First-principles data

* clean ($\bar{1}$11) face of HfO$_{2}$ in the monoclinic phase, surface Hf atom (bonded to 6 O, and to F of the adsorbate; 0.8 Å below the adsorbate-free surface's top heavy atom) beside the adsorbed product of the step MoF6 → MoF5* + F*, coverage 0.76 per nm²: r²SCAN ΔSCF on r²SCAN+rVV10 geometries (remark: its lab check passed, but had no case like this; the product may have lower forms; less sure for a transition metal in a compound) XPS chemical shift of Hf 4f7/2 from the substrate component 0.13 eV, Hf 4f7/2 CLS in the initial-state approximation, relative to the substrate peak -0.03 eV, final-state component of the Hf 4f7/2 CLS (referenced to the substrate line) 0.16 eV
* α-quartz SiO2(0001) with 9.7 geminal silanols per nm², Hf atom (in Cl3Hf; bonded to 3 Cl, and to 2 O of the surface) of the adsorbed product of the step O-H* + HfCl4 → O-HfCl3* + HCl, coverage 0.70 per nm²: HSE06 ΔSCF on r²SCAN+rVV10 geometries (remark: not checked against measurements; the product may have lower forms; less sure for a transition metal in a compound) ΔE$_{B}$(Hf 4f7/2) relative to Hf bound to 4 Cl in HfCl$_{4}$(g) -1.13 eV